Compound & Space group & Case & Method & Remark & Core-level Hf 4f binding-energy shift (relative to the perfect crystal) [eV] & Initial-state part of the Hf 4f shift (relative to the perfect crystal) [eV] & Final-state (screening) part of the Hf 4f shift (relative to the perfect crystal) [eV] \\
\hline
monoclinic HfO₂ & P2₁/c & vanadium-on-Hf substitution, charge +1, atom: Hf with 7 O at 2.03 to 2.20 Å, 3.9 Å from the defect & r2SCAN ΔSCF & such values missed their lab check, which had only other elements; the frozen core may make Hf's shifts 10 to 20% too large & 0.38 & 0.42 & -0.04 \\